Computed values

rhombohedral CN3Ti4 in R-3m | r²SCAN | superconducting gap variation over the Fermi surface (r2SCAN) 44 % | ξ0 (clean limit) 94 nm | London magnetic penetration depth of the defect-free crystal from r2SCAN 39 nm | λep⟨(ħω)²⟩ with the r²SCAN functional 1184 meV² | Allen-Dynes logarithmic average frequency ωln calculated with the r2SCAN functional 36.3 meV
orthorhombic Hg2PmTe in Cmcm | r²SCAN | superconducting gap variation over the Fermi surface (r2SCAN) 34 % | r2SCAN superconducting coherence length in the clean limit 217 nm | London magnetic penetration depth of the defect-free crystal from r2SCAN 66 nm | λep⟨(ħω)²⟩ with the r²SCAN functional 42 meV² | Allen-Dynes logarithmic average frequency ωln calculated with the r2SCAN functional 5.4 meV